First-principles data

Compound, Case, Method, Remark, Result
clean Si(001)-2×1 with its outermost two layers replaced by Ge, "reaction SiH2Cl2(g) → SiH2Cl* + Cl* (dissociative adsorption; the two halves go to facing atoms of two dimer rows) at whichever two nearby dimer atoms give the lowest path (bare Ge and bare Ge), 2.36 nm² cell", HSE06-D3(BJ)//r2SCAN+rVV10, not checked against measurements, adsorption energy before reaction (negative if bound) -0.62 eV; reaction energy (from the separated reactants to the product) -1.25 eV
bare W(110) slab, "MoCl5 adsorbed on a full inhibitor layer of butanoic acid (bound by nPrCOOH → C4H7O* + O* + ½ H2; 4.0 per nm²), 1.48 nm² cell", rev-vdW-DF2//r2SCAN+rVV10, not checked against measurements, molecular adsorption energy (negative if bound) -1.12 eV